Experimentally, HfIrSi (Pnma) has a band gap of 0 eV (C37 (Co2Si type), a metal, no gap).
Q: What does HSE06 give for HfIrSi (Pnma, orthorhombic)?
A: The calculated band gap is 0.00 eV.

Task: estimate the HSE06 result for Ni₃Cd (Pmm2, orthorhombic).
Answer: calculated band gap 0.00 eV

Task: estimate the DD-r2SCANH result for Lu₂ScAlO₆ (C2/m, monoclinic).
Answer: calculated band gap 6.63 eV

Q: What does HSE06 give for GaBiV₂O₈ (P-1, triclinic)?
A: The calculated band gap is 3.08 eV.

In experiments on WSe2 (phase not stated) at ambient pressure, the band gap is 1.2 eV (layer-type structure).
Task: estimate the LDA result for WSe₂ (tungsten diselenide) (P-6m2, hexagonal) (at 1 GPa).
Answer: calculated band gap 0.97 eV

Q: What does r2SCAN+rVV10 give for CsRbNiC₂ (P-6m2, hexagonal) (on the lattice of CsRbPtC2)?
A: The calculated band gap is 1.02 eV.

Task: estimate the DD-r2SCANH result for YCuS₂ (C2/m, monoclinic).
Answer: calculated band gap 2.73 eV

Task: estimate the GW (G0W0 from HSE06) result for Ge₃SeTe₂ (I4/mmm, tetragonal) (remark: doubtful: the gap is so narrow that the bands may be crossed or inverted).
Answer: calculated band gap 0.14 eV